DFT results

Crystal	Case	Functional	Remark	I-H separation at the saddle point for the dissociating bond [Å]	Magnitude of the imaginary vibrational wavenumber at the saddle point, slab kept rigid [cm⁻¹]	q_Bader(ads) at the TS [e]	ZPE correction to the forward barrier [eV]
adsorbed HI splitting into H* and I* on the Al/Rh-terminated RhAl (110) facet precovered with 4.9 I per nm²	surface cell area 1.01 nm²	rev-vdW-DF2	a lower path, on which other bonds change too, may exist	1.88	443	-0.27	-0.08